Computed values

Within transition-state theory on rev-vdW-DF2//r²SCAN+rVV10, the etch step (*O)SiCl3 + HF(g) → *OH + SiCl3F(g) (HF breaking the last Si-O back bond; once the site has reacted with 1 HCl) on geminal-silanol-terminated α-quartz SiO₂(0001) (9.7 OH nm⁻²) (1.44 nm² cell) (remark: r2SCAN+rVV10 missed its lab check on barriers; a higher saddle may lie on the way) is found to have a common logarithm of the rate in s⁻¹ per empty site for crossing the barrier from the gas at 1 Torr and 25 °C of -11.2, a common logarithm of the rate in s⁻¹ per empty site for crossing the barrier from the gas at 1 Torr and 250 °C of -5.5, a common logarithm of the rate in s⁻¹ per empty site for crossing the barrier from the gas at 1 Torr and 600 °C of -2.4, a common logarithm of the rate coefficient in s⁻¹ for crossing the barrier from the adsorbed state at 25 °C of -8.0, a common logarithm of the rate coefficient in s⁻¹ for crossing the barrier from the adsorbed state at 250 °C of 0.4 and a common logarithm of the rate coefficient in s⁻¹ for crossing the barrier from the adsorbed state at 600 °C of 4.8.
Within transition-state theory on HSE06-D3(BJ)//r²SCAN+rVV10, the etch step (*Si)2(*SiH)SiH + Cl2(g) → (*Si)2SiHCl + *SiHCl (Cl2 breaking the Si-Si dimer bond) on Si(100) 2×1 with both atoms of every dimer bearing one H (1.18 nm² cell) (remark: r2SCAN+rVV10 missed its lab check on barriers; a lower path may exist) is found to have a log10 of the pseudo-first-order rate constant in s⁻¹ per free site, from the gas at 1 Torr and 25 °C of -2.4, a log10 of the pseudo-first-order rate constant in s⁻¹ per free site, from the gas at 1 Torr and 250 °C of -0.1, a log10 of the pseudo-first-order rate constant in s⁻¹ per free site, from the gas at 1 Torr and 600 °C of 1.2, a log10 of the unimolecular rate constant in s⁻¹ at 25 °C, adsorbed state to transition state of 3.7 and a log10 of the unimolecular rate constant in s⁻¹ at 250 °C, adsorbed state to transition state of 7.3.
The reaction SiH4(g) + H* → SiH3* + H2(g) (exchange with a surface group; the two bonds swap partners) at a surface Ge atom next to Si on H-passivated Si(001)-(2×1) (2.36 nm² cell) was studied in transition-state theory on ωB97M-V//r²SCAN+rVV10 with a CCSD(T) cluster correction (remark: not checked against measurements), where its lg(r/s⁻¹) per free surface site, gas → TS, 1 Torr, 400 °C equals -15.2, its lg(r/s⁻¹) per free surface site, gas → TS, 1 Torr, 600 °C equals -10.8, its lg(r/s⁻¹) per free surface site, gas → TS, 1 Torr, 800 °C equals -8.0, its lg(r/s⁻¹) per free surface site, gas → TS, 1 Torr, 1000 °C equals -6.1 and its log10 of the rate coefficient in s⁻¹ for crossing the barrier out of the adsorbed state at 400 °C equals -8.0.
Within transition-state theory on rev-vdW-DF2//r²SCAN+rVV10, the etch step *HfF4 + HF(g) → *HfF4-F + H (on 1 O) (HF splitting its H-F bond) on m-HfO₂(1̄11) fluorinated to 18.3 F per nm² (at a site where one Hf atom starts bonded to O at 1.96, O at 1.98, O at 2.22, F at 2.01, F at 2.05, F at 2.14, F at 2.34 Å, 1.31 nm² cell) (remark: not checked against measurements; the surface is metastable, as it has a lower form) is found to have a log10 of the pseudo-first-order rate constant in s⁻¹ per free site, from the gas at 1 Torr and 25 °C of -9.8, a log10 of the pseudo-first-order rate constant in s⁻¹ per free site, from the gas at 1 Torr and 250 °C of -4.7, a log10 of the pseudo-first-order rate constant in s⁻¹ per free site, from the gas at 1 Torr and 600 °C of -2.0, a log10 of the unimolecular rate constant in s⁻¹ at 25 °C, adsorbed state to transition state of -9.0, a log10 of the unimolecular rate constant in s⁻¹ at 250 °C, adsorbed state to transition state of 0.3 and a log10 of the unimolecular rate constant in s⁻¹ at 600 °C, adsorbed state to transition state of 5.3.